r²SCAN run on interstitial H atom close to the interface of a-Al2O3 with bixbyite-type In2O3(001), 2.6 Å into the bixbyite In2O3 from interface 2, bonded to 1 O at charge +1, bonded to 1 Al + 1 In at charge -1 (remark: one site in one model; one charge is only metastable; the same calculation in HSE06 missed its lab check) finished: transition level above valence band of bixbyite In2O3 (+1/0) = 4.49 eV